Q: What does HSE06 give for RaSr2S3 in P-3m1?
A: The calculated band gap is 3.28 eV.

Q: What does r2SCAN+SOC give for the YRu4Sn6(001) surface in I-42m, #121 (4.9 Å slab)?
A: The work function is 4.61 eV.

Task: estimate the r2SCAN+D4 result for Ga4NP2As in Cm, #8 (remark: doubtful: it includes the strain energy of another functional's geometry).
Answer: formation energy -0.40 eV/atom

Q: What does HSE06 give for the La2Mn2CGe2(010) surface in C2/m, #12 (10.2 Å slab)?
A: The magnetic moment is 1.03 μB/atom.

Q: What does PBEsol give for Sn4S5 in I4/m?
A: The lowest optical phonon at the zone centre (negative if imaginary) is 67.65 cm⁻¹.

Task: estimate the PBEsol result for a (001) film of Pd2AuCu2 (about 9 Å thick ({110} on the underlying tetragonal axes), with Pt for the outermost Pd).
Answer: mean distance to the nearest neighbour 2.534 Å, height between the outermost atoms 7.274 Å and distance from a replaced site to the nearest atom of the rest of the film 2.490 Å

Q: What does r2SCAN give for a (100) surface slab of Ba2Au5Ga (about 10 Å thick, orientation given in the ordered crystal's axes, with silver in place of the outermost gold)?
A: The work function is 3.59 eV.

Q: What does PBEsol give for SrCa2Zn2 in Cmmm, #65?
A: The density of states within about 0.2 eV of the Fermi level is 0.833 states/eV per atom, the shear modulus (Hill average) is 14.19 GPa, the Young's modulus (Hill average) is 36.03 GPa, the Poisson's ratio (Hill average) is 0.270, the longitudinal speed of sound in a polycrystal is 3.713 km/s and the transverse speed of sound in a polycrystal is 2.085 km/s.